compound, case, method, remark, initial-state chemical shift of the O 1s binding energy from its mean in the defect-free film [eV], initial-state O 1s core-level shift (CLS) from the same atom's binding energy in the pristine structure [eV]
amorphous InGaZnO4 of low density (4.75 g/cm³), "O atom (bonded to 1 In, 1 Ga and 1 Zn; 3.41 Å from the defect) at an O vacancy holding one H (charge -1; as H on metal; the missing O was bonded to 2 In and 1 Ga; nearest metals Ga at 1.6 Å, In at 2.3 Å, Ga at 3.3 Å, In at 3.6 Å and In at 3.7 Å)", r²SCAN, "not checked against measurements; a learned potential made the glass; metals trap two of the electrons, and in HSE06 such forms are almost never as stable as charge +1; without the cell's charged background, about 0.2 eV higher per unit of positive charge; with the core hole its sign may differ", -0.26, -0.62